DFT results

| crystal | space group | case | theory | lowest optical-branch frequency at the BZ center (negative for an imaginary mode) [cm^-1] |
|---|---|---|---|---|
| ordered Cd0.25Zn0.5Hg0.25Se0.25Te0.75 | Cm | (001) plane strained biaxially by +2%, remaining dimensions unchanged | HSE | 27.33 |